Crystal & Space group & System & Theory & Result \\
\hline
CdMgO4Zn2 & P3m1 & -0.75% biaxial strain parallel to (0001) & DFT-PBEsol & lattice parameter a 3.291 angstrom; lattice constant c 10.90 angstrom; calculated density 5.384 g/cm3; ⟨d_NN⟩ 1.988 angstrom; shortest bond length from Cd to its first coordination sphere 2.145 angstrom; maximum first-shell bond length around cadmium 2.208 angstrom \\
NbS2Se2Ta & - & ultrathin sheet, uniaxial ε = +1% along the shortest lattice translation & DFT-PBEsol & lattice parameter a 3.412 angstrom; lattice constant b 5.833 angstrom; ⟨d_NN⟩ 2.498 angstrom; thickness t measured between outermost atomic centres 3.385 angstrom; shortest bond length from Ta to its first coordination sphere 2.449 angstrom; maximum first-shell bond length around tantalum 2.587 angstrom \\
GeO4Si & P-3m1 & - & DFT-r2SCAN & lattice parameter a 5.396 angstrom; lattice constant c 8.915 angstrom; calculated density 2.433 g/cm3; ⟨d_NN⟩ 1.647 angstrom \\
FeMoO6Pb2 & C2/m & - & PBE+U & lattice parameter a 9.759 angstrom; lattice constant b 5.732 angstrom; lattice constant c 5.781 angstrom; β (conventional cell) 126.3 degrees \\
BaO6SrTi2 & Cm & uniaxial strain ε = -1.5% along [010] & DFT-PBEsol & lattice parameter a 8.009 angstrom; lattice constant b 7.737 angstrom; lattice constant c 3.953 angstrom; calculated density 5.649 g/cm3; ⟨d_NN⟩ 2.050 angstrom; shortest bond length from Ti to its first coordination sphere 1.858 angstrom \\
Bi2CaO6Sn & R-3 & -0.75% biaxial strain parallel to (0001) & DFT-PBE & lattice parameter a 6.053 angstrom; lattice constant c 14.55 angstrom; calculated density 7.258 g/cm3; ⟨d_NN⟩ 2.171 angstrom; shortest bond length from O to its first coordination sphere 2.099 angstrom; maximum first-shell bond length around oxygen 2.478 angstrom \\
HgSeTe2Zn2 & P3m1 & external pressure of 2 GPa & DFT-PBEsol & lattice parameter a 4.237 angstrom; lattice constant c 10.50 angstrom; calculated density 6.768 g/cm3; ⟨d_NN⟩ 2.568 angstrom; shortest bond length from Hg to its first coordination sphere 2.599 angstrom; maximum first-shell bond length around mercury 2.735 angstrom \\
Nb4Cr4CN3 & Amm2 & - & DFT-PBEsol & lattice parameter a 3.015 angstrom; lattice constant b 6.028 angstrom; lattice constant c 14.51 angstrom; calculated density 7.982 g/cm3; ⟨d_NN⟩ 2.046 angstrom; shortest bond length from Nb to its first coordination sphere 2.134 angstrom \\